Computed values

crystal	symmetry	system	method	remark	electron work function [eV]
In3Sr2(100)	Fdd2, orthorhombic	thickness t = 8.5 Å	r2SCAN	-	2.9
CuPd2Ta(110)	P4/mmm, tetragonal	thickness t = 4.0 Å	PBEsol	-	4.6
Sn5Mg2(100)	P4/mbm, tetragonal	thickness t = 10.4 Å	HSE06	-	4.0
ordered Hf0.8Ti0.2C	-	thin film exposing the (100) face, parent-cubic {310} orientation, thickness of about 7 Å, with replacement of the outermost carbon by germanium	r2SCAN	-	3.7
Al2ZnAu2(100)	Pmmn, orthorhombic	thickness t = 10.7 Å	PBEsol	-	4.7
Cu5Ag2(100)	I4/mmm, tetragonal	thickness t = 4.1 Å	HSE06	doubtful	4.1
NiIr2	-	thin film exposing the (001) face, parent-cubic {110} orientation, thickness of about 12 Å, with replacement of the outermost iridium by rhodium	r2SCAN	-	4.2
In2Y6C(111)	Fm-3m, cubic	thickness t = 11.2 Å	PBEsol	-	3.6
Pd6ZnIn5	C2/m	(010) surface, 20.5 Å film	BEEF-vdW	-	4.6
Nb2Ta2C3	-	thin film exposing the (11-20) face, film thickness ~8 Å, plane indexed on the ordered lattice	r2SCAN	-	3.7
NbTiSb(100)	I4mm, tetragonal	thickness t = 7.0 Å	r2SCAN	-	3.8
Pd4PtMg(100)	Cmmm, orthorhombic	thickness t = 3.9 Å	PBEsol	-	4.8
AuZr3(110)	P4/mmm, tetragonal	thickness t = 6.8 Å	r2SCAN	-	3.8
Ni3Au2CuSn6	P-31m	(10-10) surface, 12.2 Å film	HSE06	-	4.5
MnIr2Te6	-	thin film exposing the (010) face, film thickness ~8 Å, plane indexed on the ordered lattice, Ru replacing the outermost Ir atoms	PBEsol	-	4.7
Sn3AuNi(110)	P21/c, monoclinic	thickness t = 9.2 Å	r²SCAN+rVV10	-	4.3
Y6RuRh5	Cmmm	(010) surface, 14.3 Å film	SOGGA	-	3.6
Al2Ru(001)	I4/mmm, tetragonal	thickness t = 16.8 Å	revTPSS	-	3.1
GaIrCaBa(11-20)	R3m, rhombohedral	thickness t = 8.6 Å	r²SCAN+D3(BJ)-ATM+SOC	-	2.7
RhLaNP(100)	P4/nmm, tetragonal	thickness t = 5.8 Å	HSE06	doubtful	2.9
AlRu2Sc3(101)	P4/mmm, tetragonal	thickness t = 12.3 Å	r2SCAN	-	3.7
MnZrGe(100)	I4/mmm, tetragonal	thickness t = 11.3 Å	PBEsol	-	4.2
AuRh4Ti3(10-10)	R-3m, rhombohedral	thickness t = 3.8 Å	r2SCAN	-	4.2
Ag4NiSc5	-	thin film exposing the (110) face, film thickness ~9 Å, plane indexed on the ordered lattice, Cu replacing the outermost Ag atoms	HSE06	doubtful: this k-mesh is coarse for a metal	3.3
YRuSi	Pnma	(010) surface, 4.3 Å film	r2SCAN	-	3.1
UNI	-	neutral V_{N} center in a sheet, cell size N_atoms = 24	PBEsol	doubtful	3.8
Mg5La6Ag	Cmmm	(010) surface, 16.5 Å film	r²SCAN+SOC	-	3.1
VTi4Ge3(101)	I4/mcm, tetragonal	thickness t = 11.1 Å	HSE12s	-	3.8
Co2Zr2Sc3	-	thin film exposing the (001) face, film thickness ~15 Å, plane indexed on the ordered lattice	r2SCAN	-	2.7
ordered Zr0.25Ti0.75Se2	-	neutral V_{Ti} center in a sheet, cell size N_atoms = 36	PBEsol	-	5.9
Mo5Ag	P2/m	(100) surface, 10.7 Å film	LDA	-	4.3
ordered Zr0.25Ti0.75Te2	-	neutral V_{Te} center (next to 2 Ti and 1 Zr) in a sheet, cell size N_atoms = 36	PBEsol	-	4.8